Simulation summary

| crystal | space group | case | functional | size of cubic forces relative to harmonic forces in per cent for classical thermal motion | four-phonon share of heat-carrying phonon scattering in per cent | coherence contribution to lattice thermal conductivity in percent |
|---|---|---|---|---|---|---|
| lead tetraborate (PbB<sub>4</sub>O<sub>7</sub>) | Pmn2<sub>1</sub> | for T = 600 K | r2SCAN | 14 | 13 | 20 |
| cadmium metaarsenate (CdAs<sub>2</sub>O<sub>6</sub>) | P-31m | for T = 300 K | r2SCAN | 11 | 7 | 3 |